Calculated properties

Task: estimate the SG4 result for HfTiGe (P-62m).
Answer: density of states within about 0.4 eV of the Fermi level 0.630 states/eV per atom

Task: estimate the r2SCAN meta-GGA result for Hf substituting for Nb in Ti3NbAl2C2 (P3m1) (1 in 4).
Answer: density of states within about 0.4 eV of the Fermi level 0.373 states/eV per atom

Q: What does r²SCAN+D3(BJ)-ATM give for a neutral Ir self-interstitial (Ir_i) in intermetallic Y8IrZn2 (P-1, no. 2) (cell size N_atoms = 33)?
A: The density of states within about 0.4 eV of the Fermi level is 0.792 states/eV per atom.

Q: What does r2SCAN meta-GGA give for C incorporated on the N sublattice (CN) in tungsten nickel nitride W3Ni2N (P4_132, no. 213) (substitution level 1/4)?
A: The density of states within about 0.4 eV of the Fermi level is 0.619 states/eV per atom.

Q: What does MGGAC give for F incorporated on the N sublattice (FN) in Ta2CN (P-3m1, no. 164) (substitution level 1/8)?
A: The density of states within about 0.4 eV of the Fermi level is 0.404 states/eV per atom.

Task: estimate the HSE06 hybrid DFT result for a neutral Ga vacancy in Y3Fe4Ga4 (I-42m) (33-atom cell).
Answer: density of states within about 0.4 eV of the Fermi level 0.474 states/eV per atom and spin polarisation near the Fermi level -8.42 %

Q: What does HISS give for B incorporated on the Ge sublattice (BGe) (site 2 of 2) in Ge2Si3C3 (Pm, no. 6) (substitution level 1/8)?
A: The density of states within about 0.4 eV of the Fermi level is 0.058 states/eV per atom.

Q: What does HSE06 hybrid DFT give for CaRhZn (C2/m)?
A: The density of states within about 0.4 eV of the Fermi level is 0.370 states/eV per atom.

Q: What does r²SCAN+SOC give for a neutral P-on-S antisite defect (PS) in Zr4P3S (R-3m, no. 166) (cell size N_atoms = 32)?
A: The density of states within about 0.4 eV of the Fermi level is 0.426 states/eV per atom.

Task: estimate the r²SCAN+rVV10 result for the niobium tungsten nickel germanide NbW3Ni4Ge4 (Pm, no. 6).
Answer: density of states within about 0.4 eV of the Fermi level 0.431 states/eV per atom

Task: estimate the r²SCAN+D3(BJ)-ATM result for a neutral vacancy on the Rh sublattice (VRh) (site 1 of 2) in intermetallic HfRh6Ga (P4/mmm, no. 123) (cell size N_atoms = 32).
Answer: density of states within about 0.4 eV of the Fermi level 0.849 states/eV per atom

Q: What does AM05 give for a neutral Nb-on-Ta antisite in TaNbSn (I4mm) (27-atom cell)?
A: The density of states within about 0.4 eV of the Fermi level is 0.545 states/eV per atom.

Task: estimate the HSE06 hybrid DFT result for the vanadium aluminum carbide V6Al2C (Immm, no. 71).
Answer: density of states within about 0.4 eV of the Fermi level 0.369 states/eV per atom

Q: What does DFT-LDA give for Sr incorporated on the Ca sublattice (SrCa) in ordered Ba0.5Ca0.5Au (P4/mmm, no. 123) (substitution level 1/8)?
A: The density of states within about 0.4 eV of the Fermi level is 0.655 states/eV per atom.

Task: estimate the r²SCAN+D3(BJ)-ATM result for Zr2Ir3In2 (R-3m).
Answer: density of states within about 0.4 eV of the Fermi level 0.306 states/eV per atom

Task: estimate the r²SCAN+rVV10 result for intermetallic TiV2Mn (Immm, no. 71).
Answer: density of states within about 0.4 eV of the Fermi level 0.967 states/eV per atom

Task: estimate the DFT (PBEsol) result for a neutral H interstitial in CoCN2 (P63/mmc) (32-atom cell).
Answer: density of states within about 0.4 eV of the Fermi level 0.414 states/eV per atom, spin polarisation near the Fermi level -3.17 %, net spin moment of the cell 0.600 μB and largest spin moment on one atom 0.571 μB

Q: What does rVV10 give for the tungsten titanium molybdenum telluride WTiMo2Te8 (P1, no. 1) (remark: doubtful: it relaxed to a cell whose proportions differ from the given one's by over 8%)?
A: The density of states within about 0.4 eV of the Fermi level is 0.496 states/eV per atom.

Task: estimate the SG4 result for a neutral vacancy on the Al sublattice (VAl) (site 4 of 4) in intermetallic YZr3Al8 (R3m, no. 160) (cell size N_atoms = 36).
Answer: density of states within about 0.4 eV of the Fermi level 0.530 states/eV per atom

Q: What does rMS-RPBEl give for a neutral Te-on-Se antisite defect (TeSe) (site 1 of 4) in Mn3Se4Te2 (P3m1, no. 156) (cell size N_atoms = 36)?
A: The density of states within about 0.4 eV of the Fermi level is 0.361 states/eV per atom, the spin polarisation near the Fermi level is 66.22 %, the net spin moment of the cell is 36.67 μB and the largest spin moment on one atom is 3.459 μB.

Q: What does DFT (PBEsol) give for a neutral vacancy on the Co sublattice (VCo) (site 1 of 5) in intermetallic IrCo5 (Cm, no. 8) (cell size N_atoms = 36)?
A: The density of states within about 0.4 eV of the Fermi level is 1.167 states/eV per atom, the spin polarisation near the Fermi level is -23.61 %, the net spin moment of the cell is 47.8 μB and the largest spin moment on one atom is 1.786 μB.

Task: estimate the r2SCAN meta-GGA result for intermetallic CaZn3Ga (I4mm, no. 107).
Answer: density of states within about 0.4 eV of the Fermi level 0.377 states/eV per atom

Q: What does r2SCAN meta-GGA give for ordered Hf0.2Zr0.7Ti0.1Zn (I4mm, no. 107)?
A: The density of states within about 0.4 eV of the Fermi level is 0.463 states/eV per atom and the energy of mixing from HfZr4Zn5 and HfTi4Zn5 in the P4/mmm structure is 5.185 meV/atom.

Q: What does r2SCAN meta-GGA give for Co9PdB4P2 (C2/m) (far pair)?
A: The density of states within about 0.4 eV of the Fermi level is 0.574 states/eV per atom, the spin polarisation near the Fermi level is -33.46 %, the net spin moment of the cell is 19.34 μB, the largest spin moment on one atom is 1.127 μB and the interaction energy of the pair (negative for attraction) is -0.237 eV.

Q: What does HSE06 hybrid DFT give for neutral interstitial H (H_i) in intermetallic TaIr (P4/mmm, no. 123) (cell size N_atoms = 32)?
A: The density of states within about 0.4 eV of the Fermi level is 0.576 states/eV per atom.

Task: estimate the r2SCAN meta-GGA result for a neutral vacancy on the Sn sublattice (VSn) (next to 3 Ge and 1 Sn) in ordered Sn0.5Ge0.25Si0.25 (P-6m2, no. 187) (cell size N_atoms = 32).
Answer: density of states within about 0.4 eV of the Fermi level 0.169 states/eV per atom

Q: What does HSE06 hybrid DFT give for Y incorporated on the Sc sublattice (YSc) in magnesium scandium silicide MgSc2Si2 (P4/mbm, no. 127) (substitution level 1/12)?
A: The density of states within about 0.4 eV of the Fermi level is 0.272 states/eV per atom.

Q: What does r2SCAN meta-GGA give for a neutral Ni-on-Hf antisite in Hf3Zr3NiSb2 (P31m) (27-atom cell)?
A: The density of states within about 0.4 eV of the Fermi level is 0.651 states/eV per atom.

Q: What does r2SCAN meta-GGA give for a neutral Se-on-Pt antisite defect (SePt) (site 1 of 4) in TiPt4S3Se7 (P3m1, no. 156) (cell size N_atoms = 45) (remark: doubtful: the average over energy may be far from the value at the Fermi level itself, and can even change the other way)?
A: The density of states within about 0.4 eV of the Fermi level is 0.202 states/eV per atom.

Task: estimate the HISS result for a neutral Si-on-Mo antisite defect (SiMo) in MoSi2C3 (P6_3mc, no. 186) (cell size N_atoms = 48).
Answer: density of states within about 0.4 eV of the Fermi level 0.209 states/eV per atom

Task: estimate the DFT (PBEsol) result for HfCo6Ge4Si2 (P312) (remark: doubtful: the cells may differ in a second way, such as a distortion that only some of them made, so their differences needn't come from the stated change).
Answer: density of states within about 0.4 eV of the Fermi level 0.654 states/eV per atom

Task: estimate the HSE06 hybrid DFT result for B incorporated on the C sublattice (BC) (next to 6 Hf) in Hf2ZrC2N (P3m1, no. 156) (B doping level: 5.56%).
Answer: density of states within about 0.4 eV of the Fermi level 0.127 states/eV per atom